Simulation summary

formula	symmetry	theory	DOS at the Fermi level [per eV per atom]
CaIr3Sn2	P6/mmm	r²SCAN	0.46